First-principles data

calcium- and silicon-codoped wurtzite GaN, with 4.17% and 4.17% of cation sites occupied, respectively, relaxed lattice parameters and positions (zero stress), one Ga44Ca2Si2N48 SQS, no configurational averaging by PBEsol (remark: not checked against measurements) => static permittivity perpendicular to c (at fixed strain) 10.30, static permittivity along c (at fixed strain) 11.35